formula & symmetry & case & functional & remark & result \\
\hline
orthorhombic In2AlBSb4 & Amm2 & - & TPSS & - & density of states within about 0.2 eV of the Fermi energy 0.065 states/eV per atom \\
Hf3Zr3VBi2 & P-62m & - & HSE06 & - & density of states within about 0.2 eV of the Fermi energy 0.647 states/eV per atom \\
orthorhombic Hf2CrSi6 & C222 & - & PBEsol & - & density of states within about 0.2 eV of the Fermi energy 0.319 states/eV per atom \\
orthorhombic ZrGa & Cmcm & - & TM & - & density of states within about 0.2 eV of the Fermi energy 0.590 states/eV per atom; Fermi-surface average of v_F 4.202 10⁵ m/s \\
monoclinic Al3S4 & C2/m & on the lattice of Sc3S4 & vdW-DF2 & - & density of states within about 0.2 eV of the Fermi energy 0.207 states/eV per atom \\
tetragonal HfFeAl5 & P4/mmm & -1.2% biaxial strain in the (110) plane & PBEsol & doubtful: the average over energy may be far from the value at the Fermi level itself, and can even change the other way & density of states within about 0.2 eV of the Fermi energy 0.391 states/eV per atom \\
rhombohedral Ta2Al3Ti2 & R-3m & - & HSE06 & - & density of states within about 0.2 eV of the Fermi energy 0.610 states/eV per atom; shear modulus (VRH average) 30.92 GPa; VRH-averaged elastic modulus E 86.34 GPa; second-order elastic constant C11 220.8 GPa; second-order elastic constant C12 109.6 GPa; second-order elastic constant C13 77.95 GPa \\
rhombohedral FeCl2F6 & R-3 & at 6 GPa & PBEsol & - & density of states within about 0.2 eV of the Fermi energy 0.511 states/eV per atom; spin polarization near the Fermi level 91.04 %; maximum spin magnetic moment on a single atom 2.134 μB \\
orthorhombic Cr2RhPt & Cmmm & on the lattice of V2RhPt & rev-vdW-DF2 & - & density of states within about 0.2 eV of the Fermi energy 1.229 states/eV per atom; Fermi-surface average of v_F 3.033 10⁵ m/s; spin polarization near the Fermi level 33.92 %; maximum spin magnetic moment on a single atom 0.556 μB \\
rhombohedral Zr2Ta3Cr & R-3m & +2.4% uniaxial strain along [1-100], other dimensions held & HSE06 & - & density of states within about 0.2 eV of the Fermi energy 0.750 states/eV per atom \\
hexagonal TiMoMgC & P6_3mc & on the lattice of TiMoInC & HISS & - & density of states within about 0.2 eV of the Fermi energy 0.463 states/eV per atom \\
Mo2NiCo & P4/mmm & on the lattice of Mo2RhCo & r²SCAN+SOC & - & density of states within about 0.2 eV of the Fermi energy 0.813 states/eV per atom; maximum spin magnetic moment on a single atom 1.466 μB; maximum absolute site-resolved orbital moment m_orb 0.057 μB \\
cubic Pd7Tl & Fm-3m & - & OFR2 & - & density of states within about 0.2 eV of the Fermi energy 1.398 states/eV per atom \\
tetragonal NbMoPt6 & P4/mmm & -1.5% biaxial strain in the (001) plane & PBEsol & - & density of states within about 0.2 eV of the Fermi energy 0.999 states/eV per atom; spin polarization near the Fermi level 34.57 %; maximum spin magnetic moment on a single atom 1.387 μB; E_strain 8.210 meV per atom; average in-plane normal stress (+ tensile, − compressive) -5.631 GPa \\
tetragonal TaPd5Si & P4/mmm & - & LDA & - & density of states within about 0.2 eV of the Fermi energy 0.743 states/eV per atom \\
rhombohedral Ta3Mo5 & R32 & - & r2SCAN & - & density of states within about 0.2 eV of the Fermi energy 0.780 states/eV per atom \\